Calculated properties

ZrAuCu4 in P6/mmm was studied in DFT (r2SCAN), where its formation energy equals -0.10 eV per atom. Within MACE-MPA-0 (machine-learned potential), SnInAuPd2 in P3m1 is found to have a formation energy of -0.40 eV per atom. NbTi2MoB4 in Amm2 was studied in DFT (r2SCAN), where its formation energy equals -0.87 eV per atom. AgLi5H4At2 in C222 was studied in optB88-vdW, where its formation energy equals -0.52 eV per atom. Within DFT (r2SCAN), Cd5S3Se2 in Immm (remark: doubtful: it includes the strain energy of another functional's geometry) is found to have a formation energy of -0.69 eV per atom. Cr3Si-type RhNb3 was studied in LAK, where its formation energy equals -0.32 eV per atom. Cu3AuPt2 in P4/mmm was studied in SCAN (remark: doubtful: it includes the strain energy of another functional's geometry), where its formation energy equals -0.13 eV per atom. Within hybrid DFT (HSE06), RhIr2Mg3Si3 in P-62m is found to have a formation energy of -0.60 eV per atom. Within PBEsol+D3, Ga3AlSrBaO8 in P3 (remark: doubtful: it includes the strain energy of another functional's geometry) is found to have a formation energy of -2.56 eV per atom. Within hybrid DFT (HSE06), Ca2C4N4Se3S in P1 is found to have a formation energy of -0.32 eV per atom. Mn3Nb2V in P4/mmm was studied in DFT (PBEsol), where its formation energy equals -0.17 eV per atom. SnLi2GeSe2S2 in Cm was studied in DFT (PBEsol), where its formation energy equals -0.75 eV per atom. In2AuPd in P4/mmm was studied in hybrid DFT (HSE06), where its formation energy equals -0.42 eV per atom. Within DFT (PBEsol), Sr4As2ClBr in P2/m is found to have a formation energy of -1.68 eV per atom. Within DFT-LDA, MnTe2 in P-3m1 (remark: doubtful) is found to have a formation energy of -0.11 eV per atom. Experiment gives MnTe2 (Pa-3) a formation enthalpy of -125.6 kJ/mol. TiNbMoSi6 in P2 was studied in vdW-DF-cx (remark: doubtful: it includes the strain energy of another functional's geometry), where its formation energy equals -0.60 eV per atom. Within DFT (r2SCAN), Al2InP2N in Imm2 is found to have a formation energy of -0.69 eV per atom. Bi2Sc4AsTe in Cmmm was studied in optB88-vdW (remark: doubtful: it includes the strain energy of another functional's geometry), where its formation energy equals -1.03 eV per atom. Within DFT (r2SCAN), HfSr4Ge3O12 in P-1 is found to have a formation energy of -2.76 eV per atom. PbGe2 in P-3m1 was studied in AM05, where its formation energy equals 0.22 eV per atom. Within DFT (r2SCAN), RbK2Cu3Cl6 in C2/m is found to have a formation energy of -1.36 eV per atom. YIn3N4 in P-43m was studied in rSCAN, where its formation energy equals -0.46 eV per atom. Ca4As2HI in R-3m was studied in PBEsol+D3, where its formation energy equals -1.32 eV per atom. Within revTPSS, Mg5SeS2Te2 in Imm2 (remark: doubtful: it includes the strain energy of another functional's geometry) is found to have a formation energy of -1.19 eV per atom.